DFT results

When HfTi₃Ga₂N₂ (P3m1, No. 156) is calculated with HSE06 (remark: doubtful: it includes the strain energy of another functional's geometry), the formation energy is -1.2 eV/atom.
We ran PET-MAD-S 1.6 (machine-learned potential) on Ta₂Pd (I4/mcm, No. 140) and found that its formation energy is -0.1 eV/atom.
We ran AM05 on Fe₆SnSi (P4/mmm, No. 123) and found that its magnetic moment is 1.4 μB/atom.
When LiCaP (P4/nmm, No. 129) is calculated with PET-MAD-S 1.6 (machine-learned potential), the lowest optical phonon at the zone centre (negative if imaginary) is 152.1 cm⁻¹, the mean lattice thermal conductivity at 300 K is 6.310 W/(m K), the lattice thermal conductivity across the c axis at 300 K is 6.674 W/(m K), the lattice thermal conductivity along the c axis at 300 K is 5.582 W/(m K) and the mean lattice thermal conductivity at 300 K with a single isotope of each element is 6.498 W/(m K).
When CdHg₄Se₄Te (Imm2, No. 44) is calculated with PBEsol, the formation energy is -0.2 eV/atom.
When Cd₂Hg₃SSeTe₃ (Cm, No. 8) is calculated with MS-PBEl (remark: doubtful: it includes the strain energy of another functional's geometry), the formation energy is -0.3 eV/atom.
When BaCuSb (P-6m2) is calculated with r2SCAN (remark: without LO-TO splitting), the highest zone-center phonon is 166 cm-1.
We ran r2SCAN on CaYAsS (R3m, No. 160) and found that its volume is 24 Å³/atom.
When GaAlTeS (P3m1) is calculated with PET-OMAD-S+D3(BJ) (machine-learned potential), the formation energy is -0.5 eV/atom.
We ran SG4 on InGa₄Sb₅ (R3m, No. 160) (ε_biax = +2.4% in the (0001) plane) and found that its energy relative to the unstrained cell is 9.845 meV/atom and its mean in-plane stress, positive in tension is 2.247 GPa.
We ran optB88-vdW on HfSeTe (P3m1, No. 156) (ε_biax = +1% in the (0001) plane) (remark: doubtful: the gap is so narrow that the bands may be crossed or inverted) and found that its calculated band gap is 0.1 eV.
When Y₂AuZnSi₂ (P6̄m2, No. 187) is calculated with LDA, the calculated band gap is 0.0 eV.